{"compound": "methylated a-SiO2 (SiOCH model) with 2.8 Si-CH3 and 1.4 OH per nm²", "system": "reaction OH* + toluidine → C7H8N* + H2O (toluidine = p-toluidine), 1.45 nm² supercell, gas pressure 10 Pa", "method": "transition-state theory on optB88-vdW//r2SCAN+rVV10", "remark": "not checked against measurements; one patch of a glass that a learned potential made; the slab may have a lower form", "E_a for desorption of the gaseous product (Arrhenius, 250 °C) [eV]": 0.24, "lg(k_des/s⁻¹) for gaseous product desorption, T = 250 °C": 12.1}